Relaxed structures from a DFT study of Ar at the Σ3 (112)[1-10] symmetric tilt grain boundary in bcc Mo

They can include metastable forms and reference structures, such as a clean host or a free molecule. Learned potentials proposed many of the starting structures, and made any amorphous part.

A slab (1 Ar and 119 Mo atoms), relaxed in r2SCAN with the first 18 atoms held:
120
Lattice="8.9117 0 0 4.4559 8.186 0 0 0 37.14" pbc="T T F"
Mo 4.454 2.361 16.59
Mo 8.91 2.361 16.59
Mo 4.454 5.09 16.59
Mo 8.91 5.09 16.59
Mo 4.454 7.818 16.59
Mo 8.91 7.818 16.59
Mo 2.226 0.507 17.919
Mo 6.682 0.507 17.919
Mo 2.226 3.236 17.919
Mo 6.682 3.236 17.919
Mo 6.682 5.965 17.919
Mo 11.138 5.965 17.919
Mo 4.454 2.205 19.281
Mo 8.91 2.205 19.281
Mo 4.454 4.934 19.281
Mo 8.91 4.934 19.281
Mo 4.454 7.663 19.281
Mo 8.91 7.663 19.281
Ar 8.866 1.953 3.967
Mo 4.452 0.475 6.549
Mo 4.449 3.228 6.522
Mo 8.906 3.302 6.52
Mo 4.452 5.857 6.54
Mo 8.906 5.96 6.55
Mo 2.259 1.41 7.647
Mo 6.644 1.411 7.649
Mo 6.706 4.134 7.594
Mo 11.109 4.135 7.595
Mo 6.647 6.856 7.623
Mo 11.168 6.856 7.623
Mo 8.909 2.362 8.842
Mo 4.451 7.873 8.813
Mo 4.452 2.384 8.882
Mo 4.454 5.099 8.879
Mo 8.909 5.137 8.905
Mo 8.909 7.832 8.899
Mo 2.224 0.551 10.155
Mo 6.684 0.551 10.154
Mo 2.213 3.281 10.174
Mo 6.694 3.281 10.175
Mo 6.676 6.006 10.164
Mo 11.144 6.006 10.163
Mo 4.454 1.448 11.486
Mo 8.91 1.449 11.475
Mo 4.454 4.173 11.483
Mo 8.909 4.174 11.481
Mo 4.454 6.917 11.454
Mo 8.91 6.908 11.5
Mo 6.678 7.8 12.749
Mo 11.141 7.801 12.749
Mo 2.221 2.343 12.757
Mo 6.686 2.344 12.757
Mo 6.674 5.078 12.76
Mo 11.145 5.078 12.76
Mo 4.454 0.538 14.036
Mo 8.909 0.529 14.03
Mo 4.454 3.263 14.037
Mo 8.91 3.263 14.031
Mo 4.454 5.991 14.039
Mo 8.91 5.992 14.033
Mo 2.225 1.451 15.312
Mo 6.684 1.452 15.312
Mo 6.682 4.181 15.313
Mo 11.137 4.18 15.313
Mo 6.682 6.911 15.316
Mo 11.138 6.91 15.316
Mo 2.227 1.326 20.534
Mo 6.683 1.326 20.533
Mo 2.227 4.054 20.533
Mo 6.683 4.054 20.533
Mo 6.683 6.783 20.534
Mo 11.138 6.783 20.534
Mo 4.455 0.399 21.832
Mo 8.911 0.398 21.832
Mo 4.455 3.127 21.832
Mo 8.911 3.127 21.832
Mo 4.455 5.855 21.832
Mo 8.911 5.856 21.832
Mo 2.228 2.228 23.103
Mo 6.684 2.227 23.103
Mo 6.684 4.956 23.103
Mo 11.139 4.956 23.103
Mo 6.684 7.685 23.103
Mo 11.14 7.685 23.103
Mo 4.456 1.304 24.397
Mo 8.912 1.304 24.397
Mo 4.456 4.033 24.397
Mo 8.912 4.033 24.397
Mo 4.456 6.762 24.397
Mo 8.912 6.762 24.397
Mo 2.228 0.409 25.66
Mo 6.684 0.409 25.66
Mo 2.228 3.138 25.66
Mo 6.684 3.138 25.66
Mo 6.684 5.867 25.661
Mo 11.14 5.867 25.661
Mo 4.456 2.237 26.988
Mo 8.912 2.237 26.988
Mo 4.456 4.965 26.988
Mo 8.912 4.965 26.988
Mo 4.456 7.694 26.988
Mo 8.912 7.694 26.988
Mo 2.229 1.353 28.266
Mo 6.684 1.353 28.266
Mo 2.229 4.082 28.266
Mo 6.685 4.082 28.266
Mo 6.684 6.811 28.266
Mo 11.14 6.811 28.266
Mo 4.456 0.369 29.558
Mo 8.912 0.369 29.558
Mo 4.456 3.098 29.558
Mo 8.912 3.098 29.558
Mo 4.456 5.827 29.558
Mo 8.912 5.827 29.558
Mo 2.229 2.174 30.635
Mo 6.685 2.174 30.635
Mo 6.685 4.903 30.635
Mo 11.14 4.903 30.635
Mo 6.685 7.632 30.635
Mo 11.14 7.632 30.635

A slab (1 Ar and 120 Mo atoms), relaxed in r2SCAN with the first 18 atoms held:
121
Lattice="8.9117 0 0 4.4559 8.186 0 0 0 37.14" pbc="T T F"
Mo 4.454 2.361 16.59
Mo 8.91 2.361 16.59
Mo 4.454 5.09 16.59
Mo 8.91 5.09 16.59
Mo 4.454 7.818 16.59
Mo 8.91 7.818 16.59
Mo 2.226 0.507 17.919
Mo 6.682 0.507 17.919
Mo 2.226 3.236 17.919
Mo 6.682 3.236 17.919
Mo 6.682 5.965 17.919
Mo 11.138 5.965 17.919
Mo 4.454 2.205 19.281
Mo 8.91 2.205 19.281
Mo 4.454 4.934 19.281
Mo 8.91 4.934 19.281
Mo 4.454 7.663 19.281
Mo 8.91 7.663 19.281
Mo 4.452 0.482 6.511
Mo 8.908 0.482 6.511
Mo 4.452 3.211 6.511
Mo 8.908 3.211 6.511
Mo 4.452 5.94 6.511
Mo 8.908 5.94 6.511
Mo 2.224 1.407 7.586
Mo 6.68 1.407 7.586
Mo 6.68 4.136 7.586
Mo 11.136 4.136 7.586
Mo 6.68 6.864 7.586
Mo 11.136 6.864 7.586
Mo 4.454 2.392 8.879
Mo 8.91 2.392 8.879
Mo 4.454 5.121 8.879
Mo 8.91 5.121 8.879
Mo 4.454 7.85 8.879
Mo 8.91 7.85 8.879
Mo 2.226 0.547 10.158
Mo 6.682 0.547 10.158
Mo 2.226 3.276 10.158
Mo 6.682 3.276 10.158
Mo 6.682 6.004 10.158
Mo 11.138 6.004 10.158
Mo 4.454 1.451 11.486
Mo 8.91 1.451 11.486
Mo 4.454 4.179 11.486
Mo 8.91 4.179 11.486
Mo 4.454 6.908 11.486
Mo 8.91 6.908 11.486
Mo 2.226 2.341 12.752
Mo 6.682 2.342 12.752
Mo 6.682 5.07 12.752
Mo 11.138 5.07 12.752
Mo 6.682 7.799 12.752
Mo 11.138 7.799 12.752
Mo 4.454 0.536 14.034
Mo 8.91 0.536 14.034
Mo 4.454 3.265 14.034
Mo 8.91 3.265 14.034
Mo 4.454 5.994 14.034
Mo 8.91 5.993 14.034
Mo 2.226 1.451 15.311
Mo 6.682 1.451 15.311
Mo 6.682 4.18 15.311
Mo 11.138 4.18 15.311
Mo 6.682 6.909 15.311
Mo 11.138 6.909 15.311
Mo 2.227 1.326 20.534
Mo 6.682 1.326 20.534
Mo 2.227 4.054 20.534
Mo 6.682 4.055 20.534
Mo 6.682 6.783 20.534
Mo 11.138 6.783 20.534
Mo 4.455 0.399 21.832
Mo 8.911 0.399 21.832
Mo 4.455 3.127 21.832
Mo 8.911 3.128 21.832
Mo 4.455 5.856 21.832
Mo 8.911 5.856 21.832
Mo 2.228 2.228 23.103
Mo 6.683 2.228 23.104
Mo 6.684 4.957 23.103
Mo 11.139 4.957 23.104
Mo 6.684 7.685 23.104
Mo 11.139 7.685 23.104
Mo 4.456 1.305 24.398
Mo 8.912 1.305 24.398
Mo 4.456 4.033 24.397
Mo 8.912 4.033 24.397
Mo 4.456 6.762 24.397
Mo 8.912 6.762 24.397
Mo 2.228 0.41 25.661
Mo 6.684 0.41 25.661
Mo 2.228 3.139 25.661
Mo 6.684 3.138 25.66
Mo 6.684 5.867 25.663
Mo 11.14 5.868 25.66
Mo 4.456 2.237 26.988
Mo 8.912 2.237 26.988
Mo 4.456 4.966 26.989
Mo 8.912 4.966 26.989
Mo 4.457 7.694 26.989
Mo 8.911 7.694 26.989
Mo 2.228 1.353 28.266
Mo 6.684 1.353 28.266
Mo 2.228 4.083 28.265
Mo 6.684 4.082 28.266
Mo 6.684 6.812 28.266
Mo 11.14 6.812 28.266
Mo 4.453 0.37 29.559
Mo 8.914 0.37 29.559
Mo 4.454 3.099 29.558
Mo 8.913 3.099 29.558
Mo 4.456 5.827 29.557
Mo 8.911 5.827 29.557
Mo 2.228 2.183 30.635
Mo 6.684 2.172 30.637
Mo 6.684 4.891 30.629
Mo 11.14 4.905 30.636
Mo 6.684 7.643 30.642
Mo 11.14 7.631 30.635
Ar 6.731 7.445 34.068

A slab (1 Ar and 119 Mo atoms), relaxed in r2SCAN with the first 18 atoms held:
120
Lattice="8.9117 0 0 4.4559 8.186 0 0 0 37.14" pbc="T T F"
Mo 4.454 2.361 16.59
Mo 8.91 2.361 16.59
Mo 4.454 5.09 16.59
Mo 8.91 5.09 16.59
Mo 4.454 7.818 16.59
Mo 8.91 7.818 16.59
Mo 2.226 0.507 17.919
Mo 6.682 0.507 17.919
Mo 2.226 3.236 17.919
Mo 6.682 3.236 17.919
Mo 6.682 5.965 17.919
Mo 11.138 5.965 17.919
Mo 4.454 2.205 19.281
Mo 8.91 2.205 19.281
Mo 4.454 4.934 19.281
Mo 8.91 4.934 19.281
Mo 4.454 7.663 19.281
Mo 8.91 7.663 19.281
Mo 4.453 0.473 6.543
Mo 4.45 3.232 6.521
Mo 8.908 3.269 6.543
Mo 4.453 5.862 6.538
Mo 8.907 5.964 6.553
Mo 2.26 1.414 7.642
Mo 6.645 1.414 7.642
Mo 6.705 4.133 7.598
Mo 11.111 4.134 7.599
Mo 6.648 6.858 7.622
Mo 11.168 6.857 7.623
Mo 8.91 2.363 8.849
Mo 4.452 7.872 8.813
Mo 4.453 2.384 8.881
Mo 4.454 5.1 8.878
Mo 8.909 5.138 8.901
Mo 8.91 7.834 8.897
Mo 2.224 0.551 10.155
Mo 6.685 0.552 10.155
Mo 2.216 3.282 10.174
Mo 6.692 3.281 10.175
Mo 6.676 6.007 10.162
Mo 11.144 6.007 10.162
Mo 4.454 1.448 11.485
Mo 8.91 1.449 11.478
Mo 4.454 4.174 11.483
Mo 8.909 4.174 11.48
Mo 4.454 6.917 11.454
Mo 8.91 6.908 11.498
Mo 6.679 7.8 12.749
Mo 11.141 7.8 12.748
Mo 2.221 2.343 12.757
Mo 6.686 2.344 12.757
Mo 6.675 5.079 12.76
Mo 11.145 5.079 12.76
Mo 4.454 0.538 14.036
Mo 8.909 0.529 14.029
Mo 4.454 3.263 14.037
Mo 8.91 3.264 14.032
Mo 4.455 5.992 14.039
Mo 8.91 5.993 14.032
Mo 2.225 1.452 15.312
Mo 6.684 1.452 15.311
Mo 6.682 4.181 15.313
Mo 11.137 4.18 15.312
Mo 6.682 6.911 15.316
Mo 11.138 6.91 15.316
Mo 2.227 1.326 20.534
Mo 6.683 1.326 20.533
Mo 2.227 4.054 20.534
Mo 6.683 4.054 20.534
Mo 6.683 6.783 20.534
Mo 11.138 6.783 20.534
Mo 4.455 0.399 21.832
Mo 8.911 0.398 21.832
Mo 4.455 3.127 21.832
Mo 8.911 3.127 21.832
Mo 4.455 5.855 21.832
Mo 8.911 5.856 21.832
Mo 2.228 2.227 23.103
Mo 6.684 2.228 23.103
Mo 6.684 4.956 23.103
Mo 11.14 4.956 23.103
Mo 6.684 7.685 23.104
Mo 11.14 7.685 23.103
Mo 4.456 1.304 24.397
Mo 8.913 1.304 24.397
Mo 4.456 4.033 24.397
Mo 8.912 4.033 24.397
Mo 4.457 6.762 24.397
Mo 8.912 6.762 24.397
Mo 2.228 0.41 25.661
Mo 6.684 0.409 25.66
Mo 2.228 3.139 25.661
Mo 6.684 3.138 25.66
Mo 6.684 5.867 25.662
Mo 11.14 5.867 25.66
Mo 4.456 2.237 26.988
Mo 8.912 2.237 26.988
Mo 4.456 4.966 26.989
Mo 8.912 4.966 26.989
Mo 4.457 7.694 26.989
Mo 8.911 7.694 26.988
Mo 2.229 1.353 28.266
Mo 6.685 1.353 28.266
Mo 2.229 4.083 28.265
Mo 6.685 4.081 28.266
Mo 6.685 6.812 28.266
Mo 11.141 6.811 28.266
Mo 4.454 0.37 29.559
Mo 8.914 0.37 29.559
Mo 4.455 3.099 29.558
Mo 8.913 3.099 29.558
Mo 4.456 5.827 29.557
Mo 8.912 5.827 29.557
Mo 2.229 2.182 30.635
Mo 6.685 2.172 30.637
Mo 6.684 4.892 30.63
Mo 11.141 4.905 30.636
Mo 6.685 7.643 30.641
Mo 11.141 7.631 30.635
Ar 6.949 7.444 34.084

A slab (120 Mo atoms), relaxed in r2SCAN with the first 18 atoms held:
120
Lattice="8.9117 0 0 4.4559 8.186 0 0 0 37.14" pbc="T T F"
Mo 4.454 2.361 16.59
Mo 8.91 2.361 16.59
Mo 4.454 5.09 16.59
Mo 8.91 5.09 16.59
Mo 4.454 7.818 16.59
Mo 8.91 7.818 16.59
Mo 2.226 0.507 17.919
Mo 6.682 0.507 17.919
Mo 2.226 3.236 17.919
Mo 6.682 3.236 17.919
Mo 6.682 5.965 17.919
Mo 11.138 5.965 17.919
Mo 4.454 2.205 19.281
Mo 8.91 2.205 19.281
Mo 4.454 4.934 19.281
Mo 8.91 4.934 19.281
Mo 4.454 7.663 19.281
Mo 8.91 7.663 19.281
Mo 4.454 0.471 6.543
Mo 4.45 3.23 6.521
Mo 8.909 3.267 6.544
Mo 4.454 5.86 6.538
Mo 8.908 5.962 6.553
Mo 2.26 1.412 7.642
Mo 6.645 1.412 7.643
Mo 6.705 4.131 7.599
Mo 11.112 4.132 7.599
Mo 6.649 6.856 7.622
Mo 11.169 6.856 7.623
Mo 8.91 2.361 8.849
Mo 4.452 7.871 8.813
Mo 4.454 2.382 8.881
Mo 4.455 5.099 8.878
Mo 8.91 5.137 8.901
Mo 8.91 7.833 8.897
Mo 2.224 0.55 10.155
Mo 6.685 0.55 10.155
Mo 2.217 3.28 10.175
Mo 6.692 3.28 10.175
Mo 6.677 6.006 10.163
Mo 11.145 6.005 10.163
Mo 4.454 1.446 11.485
Mo 8.911 1.447 11.478
Mo 4.455 4.173 11.483
Mo 8.91 4.173 11.481
Mo 4.455 6.916 11.455
Mo 8.911 6.907 11.499
Mo 6.679 7.799 12.749
Mo 11.141 7.799 12.749
Mo 2.222 2.342 12.757
Mo 6.686 2.342 12.757
Mo 6.675 5.077 12.76
Mo 11.146 5.077 12.76
Mo 4.454 0.537 14.036
Mo 8.909 0.528 14.03
Mo 4.454 3.262 14.037
Mo 8.911 3.263 14.032
Mo 4.455 5.99 14.039
Mo 8.911 5.991 14.033
Mo 2.225 1.451 15.312
Mo 6.685 1.451 15.311
Mo 6.682 4.18 15.313
Mo 11.138 4.18 15.313
Mo 6.683 6.91 15.316
Mo 11.138 6.91 15.316
Mo 2.227 1.326 20.532
Mo 6.682 1.326 20.532
Mo 2.226 4.055 20.532
Mo 6.682 4.055 20.532
Mo 6.683 6.783 20.533
Mo 11.139 6.783 20.534
Mo 4.455 0.4 21.828
Mo 8.912 0.398 21.833
Mo 4.455 3.127 21.83
Mo 8.91 3.125 21.824
Mo 4.455 5.856 21.829
Mo 8.911 5.853 21.832
Mo 2.227 2.229 23.1
Mo 6.686 2.23 23.1
Mo 6.685 4.956 23.107
Mo 11.138 4.955 23.106
Mo 6.683 7.685 23.103
Mo 11.14 7.685 23.103
Mo 4.456 1.304 24.394
Mo 8.912 1.307 24.4
Mo 4.457 4.039 24.396
Mo 8.912 4.037 24.404
Mo 4.456 6.759 24.402
Mo 8.913 6.772 24.389
Mo 2.227 0.407 25.665
Mo 6.687 0.409 25.665
Mo 2.24 3.13 25.668
Mo 6.672 3.128 25.668
Mo 6.682 5.868 25.66
Mo 11.143 5.868 25.661
Mo 8.912 4.944 26.934
Mo 4.456 2.234 26.978
Mo 8.913 2.234 26.983
Mo 4.457 4.961 26.996
Mo 4.457 7.69 26.99
Mo 8.912 7.697 26.979
Mo 2.216 1.353 28.274
Mo 6.698 1.353 28.274
Mo 2.232 4.076 28.263
Mo 6.684 4.075 28.263
Mo 6.687 6.805 28.256
Mo 11.138 6.805 28.257
Mo 8.912 5.809 29.531
Mo 4.456 0.424 29.575
Mo 8.912 0.37 29.576
Mo 4.456 3.119 29.561
Mo 8.913 3.094 29.555
Mo 4.457 5.845 29.589
Mo 2.222 2.193 30.65
Mo 6.69 2.193 30.651
Mo 6.704 4.91 30.671
Mo 11.123 4.916 30.671
Mo 6.75 7.627 30.678
Mo 11.077 7.629 30.679
Mo 8.91 6.699 31.759
